Simulation summary

With RPBE molecular dynamics, we obtain for one impact of a neutral 25 eV Ar atom on α-cristobalite SiO₂(101) with 4.9 × 10¹⁴ F atoms/cm² (normal incidence, aimed 0.1 Å from the highest Si atom, on a line passing 0.72 Å from an F 1.3 Å above the top and 0.10 Å from an Si 0.1 Å below the top, slab at 0 K) (remark: not checked against measurements; one trajectory, not a mean) a number of the slab's bonds left broken (between the atoms that remain, after relaxing) of 1 and a number of new bonds in the slab (between the atoms that remain, after relaxing) of 2.
With r2SCAN, we obtain for an O atom (neighbours Zn at 1.88 Å (which has 4 O), In at 2.09 Å (5 O), In at 2.13 Å (6 O); 3.49 Å from the defect) at an O vacancy (charge +2; the missing O was bonded to 3 In; nearest metals In at 2.1 Å, In at 2.5 Å, In at 2.8 Å, Zn at 3.0 Å and Zn at 3.3 Å) in amorphous ternary oxide containing indium and zinc in a mole ratio of 2 to 1 (remark: not checked against measurements; a learned potential made the glass; includes a lasting rearrangement of the glass; without the cell's charged background, about 0.2 eV higher per unit of positive charge; with the core hole its sign may differ) an initial-state O 1s binding-energy shift (relative to its element's mean in the defect-free film) of -0.26 eV and an initial-state O 1s binding-energy shift (relative to the same atom without the defect) of -0.49 eV.
With r2SCAN+rVV10, we obtain for the diamond(100)-(2×1) surface with H on both atoms of every dimer, one each, following adsorption of 2.0 HF per nm² (1.01 nm² slab cell) (remark: a rebuilt layer, which a real surface needn't reach; this method missed its lab check on level shifts) a highest occupied level of the slab's upper half (relative to vacuum) of -5.15 eV and a lowest unoccupied level of the slab's upper half (relative to vacuum) of -0.71 eV.
With HSE06-D3(BJ)//r2SCAN+rVV10, we obtain for the ligand transfer Cl* + SiI(CH3)3 → I* + SiCl(CH3)3, which hands I to a top Hf atom (originally bonded to 4 O and 3 Cl) on HfO₂(-111) (monoclinic, chlorinated surface, 9.2 Cl/nm²) (1.31 nm² slab cell) (remark: not checked against measurements; a far lower form of the product probably exists; includes the strain of a crowded layer) a reaction energy (from the separated reactants to the separated products) of 0.00 eV and a reaction energy (from the separated reactants to the adsorbed products, before desorption) of 1.40 eV.
With ωB97X-D3(BJ), we obtain for the Hf(OH)₂I₂ + H₂O → Hf(OH)₃I + HI protolysis transition state in the gas phase (singlet pathway) a Hf-I distance (breaking bond) of 3.24 Å, a Hf-I Mayer bond order (breaking bond) of 0.25, a H-O distance (breaking bond) of 1.53 Å, a H-O Mayer bond order (breaking bond) of 0.14, a Hf-O distance (forming bond) of 2.03 Å and a Hf-O Mayer bond order (forming bond) of 0.82.
With r2SCAN+rVV10, we obtain for the ligand transfer Cl* + HI → I* + HCl, which hands I to a top Mg atom (originally bonded to 5 Cl) on MgCl2(10-14) (1.56 nm² cell) (remark: not checked against measurements) an adsorption energy before reaction (negative if bound) of -0.33 eV, a reaction energy (from the separated reactants to the separated products) of 0.12 eV and a reaction energy (from the separated reactants to the adsorbed products, before desorption) of 0.27 eV.
Calculations on the Co-substituted Σ5 (210)[001] STGB (Al site) of CsCl-type NiAl (1.36 solutes per nm² of boundary) with r2SCAN (remark: not checked against measurements) yield a segregation energy from the same sort of site in bulk NiAl (negative if bound) (most stable site) of -0.30 eV.
With r2SCAN on HSE06 geometries, we obtain for Ag at an interstitial site (Agᵢ) in corundum (Al₂O₃) (charge 0, spin 1/2, about C3 symmetry, nucleus: O with 3 Al at 1.80 to 1.90 Å and 1 Ag at 2.22 Å, 2.46 Å from the atom with the most spin, mean of 3 alike) (remark: this charge is never the stable one; in a test radical the isotropic part was over 25% off the all-electron value) an isotropic ¹⁷O hyperfine coupling a of -152 MHz and an axial ¹⁷O hyperfine coupling b (A∥ = a + 2b) of -15.8 MHz.
Calculations on Os replacing Mo (OsMo) in hexagonal MoP in P-6m2, #187 with optB86b-vdW on r2SCAN geometries (remark: not checked against measurements) yield a solution energy (against bulk Os and bulk Mo) of 1.55 eV.
Calculations on the reaction O-Y(MeCp)2* + H2O → O-Y(MeCp)(OH)* + MeCpH (co-reactant's ligand exchange; following O-H* + Y(MeCp)3 → O-Y(MeCp)2* + MeCpH; the grafted Y is bonded to one O and one OH of the surface) on hydroxylated (111) surface of bixbyite-type Y₂O₃, bearing 3.1 bridging OH groups per square nanometre (in-plane supercell area 1.94 nm²) with RPBE//r2SCAN+rVV10 (remark: r2SCAN+rVV10 missed its lab check on barriers; the barrier may be largely the molecule's release from another site) yield an activation barrier (from the adsorbed state) of 0.85 eV, a transition-state energy (relative to the separated reactants) of 0.36 eV and a reverse barrier (from the adsorbed products) of 0.33 eV.
Calculations on a self-supporting film (orientation (111), thickness 1.77 nm) of cubic CoSi in P2₁3, #198 (Co-terminated upper face with the next Si layer 0.71 Å below the cut, dissimilar lower face, 28 atomic layers, I ∥ [1-21] at 300 K) with r2SCAN (remark: not checked against measurements; magnetic here, unlike the bulk, perhaps spuriously; functionals differ widely on its moments) yield a ballistic conductance per width (Fermi level shifted by -0.2 eV) of 3.12 G₀/nm, a ballistic conductance per width (Fermi level shifted by -0.1 eV) of 1.92 G₀/nm, a ballistic conductance per width (Fermi level shifted by +0.1 eV) of 2.20 G₀/nm and a ballistic conductance per width (Fermi level shifted by +0.2 eV) of 3.68 G₀/nm.
Calculations on La on Hf's site next to Y on Zr's site in HfZrO4 in Pc (polar orthorhombic phase, Hf and Zr in alternate (001) planes, charge -1, spin 1/2, about C1 symmetry, nucleus: Hf with 7 O at 2.02 to 2.22 Å, 2.2 Å from the atom with the most spin) with HSE06 (remark: this charge is never the stable one; the defect's images may have set the spin's place; the isotropic part lacks core polarization) yield a principal ¹⁷⁷Hf hyperfine value (smallest in size) of -21.9 MHz, a principal ¹⁷⁷Hf hyperfine value (middle in size) of -23.2 MHz and a principal ¹⁷⁷Hf hyperfine value (largest in size) of -24.8 MHz.